Simulation summary

Formula & Space group & Case & Method & Result \\
\hline
PdNi$_3$ & Cmmm & - & DFT-PBE & largest Ni–ligand distance in the first coordination shell 2.620 Å \\
PtNi$_3$GeSi$_3$ & Pm & under 8 GPa pressure & DFT-PBEsol & largest Ni–ligand distance in the first coordination shell 2.774 Å; ΔV/V$_0$ -4.013 % \\
Mn$_2$CoNi & Pmmm & under 4 GPa pressure & DFT-PBE & largest Ni–ligand distance in the first coordination shell 2.504 Å; ΔV/V$_0$ -2.261 % \\
PtPd$_3$Ni$_2$Si$_3$ & Amm2 & - & DFT-PBEsol & largest Ni–ligand distance in the first coordination shell 2.346 Å \\
PtNiGeSi & Pmn2$_1$ & +2.25% equibiaxial strain in (100) & DFT-PBEsol & largest Ni–ligand distance in the first coordination shell 2.988 Å; out-of-plane strain ε$_⊥$ for the (100) orientation -2.833 % \\
nisbite (nickel diantimonide) & - & +1.2% equibiaxial strain in (001) & DFT-PBE & largest Ni–ligand distance in the first coordination shell 2.601 Å; out-of-plane strain ε$_⊥$ for the (001) orientation -1.133 % \\
Ni3Cu5 & P2/m & +1.5% biaxial strain in the (010) plane & DFT-PBE & largest Ni–ligand distance in the first coordination shell 2.595 Å; out-of-plane strain ε$_⊥$ for the (010) orientation -1.204 % \\
PtNiSi$_2$ & Pmn2$_1$ & - & DFT-PBE & largest Ni–ligand distance in the first coordination shell 2.836 Å \\